First-principles data

HSE gives BaAu$_{2}$TiTe$_{4}$ in I222, #23 (remark: without LO-TO splitting) a highest optical phonon frequency at Γ of 286 cm-1. MVS gives GdSc$_{4}$ in I4/mmm, #139 (remark: not the ground state) a DOS near E$_{F}$ (about ±0.2 eV) of 0.931 states/eV per atom, an electron spin polarization in an energy window around E$_{F}$ of 9.22 % and a largest single-site spin moment (m$_{max}$) of 7.204 μ_B. GGA-PBEsol gives V$_{6}$Mo in R-3, #148 ((0001) in-plane biaxial strain of +1.5%) (remark: without LO-TO splitting) a highest optical phonon frequency at Γ of 251 cm-1. GGA-PBEsol predicts that TlHIBr in Ima2 has a longitudinal sound speed in the polycrystalline material of 2.033 km/s, an aggregate shear-wave velocity V$_{S}$ of 1.071 km/s and a Debye temperature derived from elastic moduli of 115.5 K. r2SCAN+SOC predicts that In$_{2}$Al$_{2}$NP$_{3}$ in Pmm2, #25 has a volume per atom of 20.0 Å³ per atom. SevenNet-l3i5 (machine-learned potential) predicts that Hf$_{3}$TiCN$_{3}$ in Pm-3m, #221 has a heat of formation of -1.57 eV atom⁻¹. rVV10 gives WF3 in C2/m (+1.6% biaxial strain in the (001) plane) a min. optical phonon freq. at Γ (imag. as negative) of 171.3 cm-1. SG4 predicts that CsAlTe2 in I4/mcm (remark: doubtful) has an electron band mass of 0.38 m_0. rVV10 predicts that SbSeS in Cm has a volume per atom of 27.8 Å³ per atom. HSE predicts that LiCd2GaS4 in I-42m (-3% biaxial strain in the (001) plane) has a theoretical smallest valence-to-conduction band gap at the same k-point of 3.004 eV, a ΔE vs. the undeformed cell of 6.746 meV/atom and a mean in-plane stress σ$_{∥}$ (positive = tensile) of -1.626 GPa. r²SCAN gives LaNbGe in P4/nmm, #129 a volume per atom of 23.6 Å³ per atom. HSE predicts that Cs$_{4}$AuBr$_{3}$ in Cmmm, #65 has a theoretical bandgap energy of 4.01 eV.